model 2 of the a-SiO2/a-InGaZnO4 interface with a nearby O vacancy and added N, 0.5 Å into the a-SiO2 from interface 2
functional: DFT (r2SCAN)
remark: one site in one model; includes a wider rearrangement of the stack; the same calculation in HSE06 missed its lab check
ε(+3/+2) − E_VBM, a-InGaZnO4: 0.30 eV
ε(+2/0) − E_VBM, a-InGaZnO4: 0.91 eV